First-principles data

At the CCSD(T)//ωB97X-D3(BJ) level, the gas-phase electron-impact dissociative ionization MnH + e⁻ → Mn⁺ + H + 2e⁻ (remark: not checked against measurements; a ground state's spin is unsure) shows a thermodynamic threshold (T = 0 K) of 8.97 eV.
At the ωB97X-D3(BJ) level, the gas-phase reaction Hf(CH3O)(MeCp)2(CH3) + SiH3NHSiH3 → Hf(N(SiH3)2)(CH3O)(MeCp)2 + CH4 (second reactant: a molecular model of an imide bridge; surface modeled: silicon nitride) shows a length of the newly formed Hf–N bond in the first product of 2.11 Å, a Mayer bond order of the new Hf-N bond in the first product of 0.81, a Hirshfeld charge q(Hf) in the first product of 0.61 e, a H-C distance (new bond, second product) of 1.10 Å and a Mayer bond order between the newly bonded H and C atoms in the second product of 1.00.
According to HSE, Re on the Si site in beta-silicon nitride (in its lowest form at each charge) (remark: the supercell may bias an open shell's anisotropy; not checked against measurements) has a strain derivative of the defect formation energy, dE_f/dε, for biaxial tension in the (001) plane, q = +1, EF at the VBM of -131 meV/%, a lowest slope of formation energy vs. tensile strain among defect orientations, uniaxial stress along [100], charge +1, Fermi level at the valence band maximum of -103 meV/% and a maximum strain derivative of the defect formation energy over orientations, uniaxial tension along [100], charge state +1, Fermi level at the VBM of 21 meV/%.
According to r²SCAN, Pd on the Ru site in ruthenium aluminide [Pm-3m, #221] has a relaxation volume in a 216-site supercell of 1.0 Å3, a d_min(defect–Al) of 2.63 Å and a Bader charge of the Pd defect atom of -1.57 e.
At the r2SCAN+rVV10//rev-vdW-DF2 level, the surface step Al(C2H5)3Cl* + Cu* ⟶ Al(C2H5)2Cl* + Cu(C2H5)* on θ-CuAl2(001) terminated by Al (remark: the same calculation in rev-vdW-DF2 missed its lab check; the surface itself rearranges; the path may rise further; only an estimate, as no saddle converged) shows an activation energy Ea (reference: reactants adsorbed separately) of 0.50 eV.
According to r2SCAN+rVV10//rev-vdW-DF2, the reaction AlH* → Al* + H* on Ir(111) (remark: the same calculation in rev-vdW-DF2 missed its lab check; an earlier saddle may be higher) has an activation energy from the adsorbed reactant of 0.12 eV.
At the HSE level, vacancy-compensated Sm-doped Pca2₁ HfO2, Sm on 6.25% of cation sites and vacancies on 1.56% of O sites (stress-free, one quasi-random Hf30Sm2O63 cell) (remark: not checked against measurements) shows an orientationally averaged ε∞ of 4.38.
At the LAK on r2SCAN geometries level, the nearest metal to an H on metal at an O vacancy holding two H (charge 0) in low-density amorphous InGaZnO4 (5.53 g/cm³) (remark: such values missed their lab check; a learned potential made the glass; some sites include a lasting rearrangement of the glass) shows a largest magnitude of the ⁷¹Ga quadrupole coupling constant C_Q over 6 sites where the metal is Ga of 24.7 MHz and a 1σ variability of the ⁷¹Ga QCC magnitude (C_Q) among 6 Ga sites of 6.4 MHz.
According to r2SCAN+rVV10, a surface Si atom (bonded to 4 Ni and Si, and to F of the adsorbate; 0.1 Å above the adsorbate-free surface's top heavy atom) beside reacted CF2 (split into CF (on Ni and Si) and F (on Si)) on NiSi(010) (clean surface, Pnma indexing, b = shortest axis) (coverage 0.89 per nm²) (remark: the thin slab distorts; the surface is metastable, as it has a lower form; other products may be lower) has a d_min(Si–Ni) of 2.26 Å, a longest Si–Ni bond length of 2.35 Å, a Si–Si bond length of 2.58 Å and a length of the Si-F bond to the adsorbed species of 1.61 Å.
At the r2SCAN+rVV10 level, the reaction [C5H7O2]* + HfCp(NMe2)3 → NMe2* + [C5H7O2]Hf(C5H5)(NMe2)2* (HfCp(NMe2)3 = (cyclopentadienyl)tris(dimethylamido)hafnium) at a full inhibitor layer of acetylacetone (enol) (bound by Hacac → C5H7O2* + ½ H2; 2.7 per nm²), less one molecule per cell, on bare copper(111) (1.48 nm² cell) (remark: an unconfirmed saddle) shows a transition-state Hf–O distance (reacting atoms) of 2.03 Å, a transition-state Hf–N distance (reacting atoms) of 3.42 Å and a transition-state N–Cu distance (reacting atoms) of 1.96 Å.
According to harmonic transition-state theory on optB88-vdW//rev-vdW-DF2, the reaction cyclo[C(CHC)CHCHCHCH]* + O* → cyclo[C(CHC)CCHCHCH]* + OH* on Ru(0001) (remark: the same calculation in rev-vdW-DF2 missed its lab check on barriers) has a log10 of the forward reaction rate per site in s⁻¹ at unit coverages and 200 °C of -6.7, a log10 of the forward reaction rate per site in s⁻¹ at unit coverages and 300 °C of -3.3, a log10 of the forward reaction rate per site in s⁻¹ at unit coverages and 400 °C of -0.9 and a log10 of the reverse rate constant in s⁻¹ at 300 °C, per site at unit coverages of 8.0.
At the LAK on r2SCAN geometries level, a Ga atom (bonded to 5 O; to 4 O without the defect; 3.99 Å from the defect) at an O vacancy holding one H (charge +1; as H on metal; the missing O was bonded to 3 Ga; nearest metals Ga at 1.7 Å, Ga at 1.8 Å, Ga at 2.2 Å, Ga at 3.5 Å and Ga at 3.5 Å) in gallium zinc oxide (amorphous, 5 Ga per 1 Zn) (remark: such values missed their lab check; a learned potential made the glass; the sign means little, as η is near 1) shows a ⁷¹Ga C_Q of -15.1 MHz.
At the r²SCAN level, a Ga atom (bonded to 4 O at 1.82 to 1.92 Å) in amorphous In-Ga-Zn-O (In:Ga:Zn = 4:2:3) (defect-free, quenched sample 4) (remark: such values missed their lab check; a learned potential made the glass) shows a ⁷¹Ga C_Q of -20.5 MHz and an EFG tensor asymmetry of 0.24.
According to PBEsol + non-self-consistent spin-orbit coupling on rescaled r2SCAN geometries, a free-standing (100) slab, 1.86 nm thick, of gold [Fm-3m, #225] (9 atomic layers, 300 K, current along [001]) (remark: not checked against measurements) has a ballistic electrical conductance per unit width with a rigid -0.2 eV shift of the Fermi level of 18.6 G₀/nm, a ballistic electrical conductance per unit width with a rigid -0.1 eV shift of the Fermi level of 19.0 G₀/nm, a ballistic electrical conductance per unit width with a rigid +0.1 eV shift of the Fermi level of 20.1 G₀/nm and a ballistic electrical conductance per unit width with a rigid +0.2 eV shift of the Fermi level of 20.5 G₀/nm.
According to r2SCAN+rVV10, an isolated Cu adatom on Ta(110) with 25% Pd in the top layer (remark: the added element's arrangement is assumed) has a closest Pd separation at the diffusion saddle point (lowest-barrier hop) of 2.44 Å, a height above the topmost atom of the clean surface at the saddle point of the lowest-barrier hop of 1.83 Å, a Bader charge at the saddle point of the lowest-barrier hop of -0.25 e and an adatom local spin magnetic moment, magnitude, by Hirshfeld analysis at the saddle of the minimum-barrier hop of 0.00 Bohr magnetons.
At the LAK on r2SCAN geometries level, an O atom (bonded to 3 In at 2.14 to 2.19 Å) in amorphous In-Ga-Zn-O (In:Ga:Zn = 4:1:1) (defect-free, quenched sample 4) (remark: such values missed their lab check; a learned potential made the glass) shows a nuclear quadrupole coupling constant C_Q of ¹⁷O of -1.63 MHz.
At the r2SCAN+rVV10 level, (001)-oriented polar orthorhombic Hf0.5Zr0.5O2 (space group Pca2_1) between short-circuited (110)-oriented tungsten electrodes (8 cation planes thick, ordered alloy, bcc W strained to fit the film, abrupt single-domain model, polarization counted from cubic fluorite, with 1/2 O removed for each outermost cation at its top interface, polarized away from the top interface, at the interface that the polarization points away from) (remark: not checked against measurements) shows an interfacial Zr–W contact density (Zr in the film, W in the electrode) of 12.6 per nm², a closest Zr(film)···W(electrode) contact of 2.89 Å and a ⟨d⟩ of Zr(film)–W(electrode) contacts of 3.31 Å.
At the r²SCAN level, Al on N's site in Nb4N3 [I4/mmm] (the lowest of the inequivalent sites) shows a net Bader charge of aluminum of 0.17 e, a μ(Al) of 0.0 Bohr magnetons, a relaxation volume ΔV_rel of 13.4 Å3 and a minimum Al-Nb distance of 2.39 Å.
At the rev-vdW-DF2 level, CH2CH adsorbed on N-terminated ε-TaN(10-11) (remark: this method missed its lab check) shows a formation energy (reference species: CH4(g), H2(g)) of 0.81 eV.
According to r2SCAN-D4//ωB97X-D3(BJ), the gas-phase dissociative electron attachment e⁻ + GeCp(OH) → Ge(OH) + Cp⁻ (remark: not checked against measurements) has a thermodynamic threshold (T = 0 K) of 1.06 eV.
According to GGA-PBEsol, Ca,O-codoped wurtzite Al0.67Sc0.33N with 8.33% of the cation sites occupied by Ca and 8.33% of the anion sites by O (stress-free, one quasi-random Al28Sc16Ca4N44O4 cell) (remark: the same calculation in r2SCAN+rVV10 missed its lab check) has an electromechanical coupling coefficient k_t² of 23.0 %.
According to LAK on r2SCAN geometries, an O atom (bonded to 1 In, 2 Ga and 1 Zn; 2.65 Å from the defect) at an O vacancy holding two H (charge +2; as one H on metal and a hydroxyl; the missing O was bonded to 2 In, 1 Ga and 1 Zn; nearest metals Ga at 1.7 Å, In at 2.2 Å, Zn at 2.6 Å, In at 2.7 Å and Ga at 3.7 Å) in amorphous In-Ga-Zn oxide (In:Ga:Zn = 1:3:2) (remark: such values missed their lab check; a learned potential made the glass) has a nuclear quadrupole coupling constant C_Q of ¹⁷O of -1.46 MHz.
At the rev-vdW-DF2 level, PO adsorbate on the silicon-terminated (111) face of TiSi2 in the C54 structure (remark: this method missed its lab check) shows a formation energy relative to H2O(g), PH3(g) and H2(g) of -0.98 eV.
According to BEEF-vdW on rescaled rev-vdW-DF2 geometries, Mg in place of one Al atom 2.7 Å below the Al-terminated γ-TiAl(110) surface (indices of the four-atom cell) (remark: the same calculation in rev-vdW-DF2 missed its lab check on pure metals) has a substitutional formation energy E_form (Mg supplied by solid magnesium, Al removed to solid aluminum) of 1.31 eV and an energy of segregation from the corresponding site 5.5 Å deep to this site (negative if favorable) of -0.06 eV.
At the LC-ωPBE-D3(BJ)/SMD//B3LYP-D4 level, hydrolytic Si–N scission mediated by aqueous H3PO4 in a Si(NHSiH3)2(NH2)-NHSiH3 cluster representing silicon nitride (3 further explicit waters, etchant at 1 mol/L, an alternative to the lowest path found, associative path) (remark: this method missed its lab check; ωB97M-V's Si-N barriers are far below those from measured etch rates) shows a largest free energy barrier at 25 °C measured from the reactants or any preceding minimum of 30.2 kJ/mol.
At the ωB97M-V//ωB97X-D3(BJ) level, the gas-phase ion-pair formation e⁻ + SiCl3(NEt2) → SiCl3⁻ + NEt2⁺ (rearranged) + e⁻ (remark: not checked against measurements) shows a thermodynamic threshold (T = 0 K) of 6.28 eV.
At the DFT-LDA level, rocksalt MgO with 2 Mg replaced by Be in a supercell of 16 formula units (one quasi-random cell, (001) film at +2% biaxial strain, space group P1, pseudocubic axes a ≤ b) (remark: the same calculation in PBEsol on the r2SCAN+rVV10 structure missed its lab check) shows an electronic dielectric constant along a of 3.17, a clamped-ion permittivity along the b axis of 3.18 and an ε∞ (E ∥ c) of 3.12.
At the r²SCAN level, an In atom (bonded to 5 O; to 6 O without the defect; 3.89 Å from the defect) at interstitial H (charge -1; as a hydroxyl; nearest metals Ga at 2.5 Å, In at 2.7 Å, Ga at 2.8 Å, In at 3.0 Å and Zn at 3.1 Å) in amorphous In-Ga-Zn-O (In:Ga:Zn = 1:1:2) (remark: such values missed their lab check, which had only other elements; a learned potential made the glass; the structure isn't a minimum in HSE06; metals trap two of the electrons, and in HSE06 such forms are almost never as stable as charge +1; includes a lasting rearrangement of the glass) shows a QCC C_Q for In-115 of -172 MHz and an EFG tensor asymmetry of 0.46.
At the optB88-vdW//rev-vdW-DF2 level, the reaction C2H4* → CH2CH* + H* on Ru/Si-terminated CsCl-type RuSi(110) (remark: not checked against measurements) shows a ΔEr (each adsorbed species calculated separately) of 0.39 eV.
At the r2SCAN+rVV10 level, the 180° DW on (10-10) in wurtzite-type Zn0.667Mg0.333O (the zigzag inversion boundary IDB*, one random arrangement of 216 sites) shows a lattice parameter a of a single domain of 3.238 Å and a unit-cell edge c of a single domain of 5.158 Å.
At the r2SCAN+rVV10 level, perovskite GdScO3 ((001) film at -3% biaxial strain, space group P21/m) (remark: not checked against measurements) shows an effective coordination number of Sc of 5.9, a largest deviation of Sc from its ideal lattice site of 0.00 Å and a largest deviation of O from its ideal lattice site of 0.74 Å.
According to r2SCAN with HSE06 band edges, B at an interstitial site in cubic aluminum phosphide (in the growth that favours it most, with chemical potentials relative to the elements of -0.13 eV for B) (remark: a lower state may be missing; an unsure finite-size correction; not checked against measurements) has a formation energy at the VBM for charge state +3 of 1.86 eV.